Compound & Symmetry & System & Functional & Remark & Hole mass (harmonic mean over directions) [m_e] & experimental value \\
\hline
orthorhombic perovskite strontium zirconium oxide & Pnma & uniaxial [010] strain of -2% & r2SCAN & doubtful & 3.647 & - \\
Sn$_3$GeSi$_2$N$_8$ & Pm & +2% biaxial strain in (001), no Poisson relaxation & PBE & doubtful & 2.068 & - \\
YInSi$_2$O$_7$ & C2 & - & r2SCAN & - & 2.523 & - \\
Bi2Sb2S3Se3 & R3m & - & r²SCAN+D3(BJ) & - & 0.339 & - \\
hexagonal lanthanum oxysulfide & - & - & PBE & - & 1.625 & - \\
NaSr2AsI2 & P-6m2 & - & rSCAN & - & 1.125 & - \\
BaSnTi$_2$O$_6$ & I4mm & - & PBE & - & 1.242 & - \\
silicon carbide & P$\bar{6}$m2 & uniaxial [1$\bar{1}$00] strain of -2% & PBEsol & doubtful & 0.732 & unstrained SiC (6H, P63mc): hole mass 1 m_e (single overall value) \\